formula  space group  case  method  remark  result
monoclinic OsCs2O2Cl4  C2/m, #12  -  DFT (r2SCAN)  -  formation energy -1.5 eV per atom
In2Ga5As7  R3m  on the lattice of In2Ga5P7  DFT (r2SCAN)  -  ⟨dNN⟩ 2.387 angstrom; ⟨dNN⟩ (As site, 4-fold coordination) 2.421 angstrom
Ta5Au  Cmmm  -  hybrid DFT (HSE06)  -  lowest Γ-point phonon frequency excluding acoustic modes (imaginary reported as negative) 77.77 1/cm
rhombohedral ordered PbS0.25Se0.5Te0.25  R3m, #160  P = 4 GPa  DD-r²SCANH  -  theoretical lowest direct bandgap 0.707 eV
Na2CoSnO4  P2/m  -  DFT-PBEsol  -  polycrystalline shear modulus in the Voigt-Reuss-Hill approximation 59.28 GPa; Young's modulus (Voigt–Reuss–Hill average) 149.5 GPa; maximum local spin moment 2.537 Bohr magnetons; ν (Hill average) 0.261; aggregate compressional wave velocity VP 5.905 km/s; transverse sound velocity vt of the polycrystalline aggregate 3.358 km/s
rhombohedral HAlS2  R3m, #160  -  hybrid DFT (HSE06)  -  theoretical lowest direct bandgap 4.500 eV
Mn2CoAl  F-43m  +4.5% shear strain between [110] and [001]  PBEsol+SOC  doubtful: the result may owe much to the strain of another method's geometry  maximum local spin moment 3.029 Bohr magnetons; largest absolute orbital contribution to an atom's magnetic moment 0.059 Bohr magnetons
rhombohedral NiPtZr2Ge2  R3m, #160  -  TPSS  -  theoretical lowest direct bandgap 1.134 eV
monoclinic ordered AgIn0.5Al0.5SSe  C2, #5  -  hybrid DFT (HSE06)  -  formation energy -0.7 eV per atom
tetragonal Pd3CaB  P4mm, #99  -  DFT-PBEsol  without LO-TO splitting  highest-frequency Γ mode without LO–TO splitting 532 1/cm
RbCdIrBr4Cl2  C2  +3.6% biaxial strain in the (100) plane, other dimensions held  DFT (r2SCAN)  -  ⟨dNN⟩ 2.578 angstrom; minimum distance from Rb to its nearest neighbors 3.350 angstrom; longest center-to-vertex distance in the Rb coordination polyhedron 3.693 angstrom
triclinic Bi4MgO8  P-1, #2  +2% equibiaxial strain in (001)  hybrid DFT (HSE06)  -  lattice parameter a 6.398 angstrom; unit cell dimension b 6.372 angstrom; cell parameter along the c axis 6.443 angstrom; crystallographic density Dx 8.058 g/cm^3; ⟨dNN⟩ 2.148 angstrom; minimum distance from O to its nearest neighbors 2.089 angstrom
rhombohedral Ga2CaP2O7  R32, #155  -  DFT (LDA)  doubtful  me* 2.41 mₑ
cubic InZnCoZr  F-43m, #216  -  MS2  doubtful: it includes the strain energy of another functional's geometry  formation energy -0.2 eV per atom
K4ZnSb2  R-3m  +2% biaxial strain in the (10-10) plane  DFT-PBEsol  -  atomic volume 43 Å³ per atom
trigonal Cd2Ba2O2SeTe  P3m1, #156  -  r²SCAN+D3(BJ)  -  lowest Γ-point phonon frequency excluding acoustic modes (imaginary reported as negative) 40.80 1/cm; mean high-frequency relative permittivity 5.228; directionally averaged long-wavelength refractive index 2.286
monoclinic SnPd5  C2/m, #12  -  DFT-PBEsol  -  mean density of states in a window of roughly ±0.2 eV centred on EF 0.711 states/eV per atom
K2NaVO8  I-42m  -  DFT (r2SCAN)  -  theoretical energy band gap 1.4 eV
MgPtIn  F-43m  -  DFT (r2SCAN)  -  lattice parameter a 6.317 angstrom; crystallographic density Dx 8.804 g/cm^3; ⟨dNN⟩ 2.736 angstrom
rock-salt ZrN  Fm-3m  +3% uniaxial strain along [111], other dimensions held  DFT (r2SCAN)  -  ⟨dNN⟩ 2.316 angstrom; minimum distance from Zr to its nearest neighbors 2.316 angstrom; longest center-to-vertex distance in the Zr coordination polyhedron 2.316 angstrom
tetragonal Ru3Nb2La  P4/mmm, #123  -  DFT-PBEsol  -  elastic stiffness constant C33 299.1 GPa; elastic stiffness constant C44 40.73 GPa; ν (Hill average) 0.330; aggregate compressional wave velocity VP 5.050 km/s; transverse sound velocity vt of the polycrystalline aggregate 2.545 km/s; Debye temperature derived from elastic moduli 327.4 K
orthorhombic W2B3  Imm2, #44  -  DFT (r2SCAN)  -  atomic volume 10 Å³ per atom
monoclinic NiTe5  P2/m, #10  -  DFT-PBEsol  -  mean density of states in a window of roughly ±0.4 eV centred on EF 0.475 states/eV per atom; largest normal-mode wavenumber at the simulation cell's Brillouin-zone center 224.6 1/cm
Y6Ge3Se2S  C2/m  -  PET-OMAD-S (machine-learned potential)  -  transverse sound velocity vt of the polycrystalline aggregate 2.788 km/s; Debye temperature derived from elastic moduli 321.3 K